Simulation summary

Rb$_{3}$KI$_{4}$ [Cmmm] / r²SCAN / orientationally averaged electronic relative permittivity ε$_{r}$,∞ 2.663 / directionally averaged long-wavelength refractive index 1.632
LiMgTlF$_{4}$ [I4mm] / r²SCAN / ρ$_{calc}$ 4.829 g/cm^3 / average nearest-neighbor distance ⟨d$_{NN}$⟩ 2.043 angstrom / cell parameter a 3.902 angstrom / lattice constant c 14.07 angstrom / average distance from the Li site to its 9 nearest neighbors 2.545 angstrom
CdCuOS [P4/nmm], +1.5% biaxial strain in the (100) plane, other dimensions held / r²SCAN / N(E) within ~0.2 eV of E$_{F}$ 0.237 states/eV per atom / E$_{strained}$ − E$_{unstrained}$ 3.000 meV/atom / half-trace of the in-plane stress tensor (compression negative) 2.010 GPa
BaSrAuGa [R3m], lattice parameters set to BaSrIrGa values / r²SCAN / N(E) within ~0.2 eV of E$_{F}$ 0.836 states/eV per atom / average v$_{F}$ 2.983 10⁵ m/s / direction-averaged ω$_{p}$ 2.668 eV / intraband plasma frequency ω$_{p}$ (E ∥ ab) 3.156 eV / (ρλ)_avg over directions 29.51 10⁻¹⁶ Ω m² / in-plane ρ$_{0}$ × λ (⊥ c) 22.63 10⁻¹⁶ Ω m²
monoclinic ordered PbSnSe0.5S0.5Te [Pm] / PBE0-1/3+SOC (remark: doubtful: the cells may differ in a second way, such as a distortion that only some of them made, so their differences needn't come from the stated change) / highest Γ-point phonon frequency of the simulation cell 200.4 cm-1
Al$_{5}$AsSb$_{4}$ [R3m], +3% [1-100] uniaxial strain, lateral dimensions fixed / HSE / computed direct band gap 0.899 eV / E$_{strained}$ − E$_{unstrained}$ 8.305 meV/atom / uniaxial stress (+ tensile, − compressive) 3.100 GPa
Ti$_{2}$Sn [P6$_{3}$/mmc], under an applied pressure of 8 GPa / GGA-PBEsol / lowest optical phonon frequency at Γ (imaginary shown as negative) 65.62 cm-1
Sr$_{5}$MgS$_{6}$ [C2/m] / r²SCAN / harmonic mean of the directional hole effective masses 0.563 m_e
CdHgZn$_{2}$Se$_{4}$ [I-4] / r²SCAN (remark: without LO-TO splitting) / highest Γ-point phonon frequency 215 cm-1
CrAg$_{3}$Te$_{4}$ [P-43m] / PET-OMat-S (machine-learned potential) / volume per atom 35 Å^3/atom
Pd4Pt2Ge3 [Amm2] / GGA-PBEsol (remark: doubtful: the cell and its end members may not have kept one structure) / ΔE$_{mix}$ vs. P-62m Pt$_{2}$Ge and P-62m Pd$_{2}$Ge -29.43 meV/atom
PdAl$_{2}$ [Fm-3m], +3.6% biaxial (001) strain at constant perpendicular cell length / r²SCAN / lowest optical phonon frequency at Γ (imaginary shown as negative) 205.3 cm-1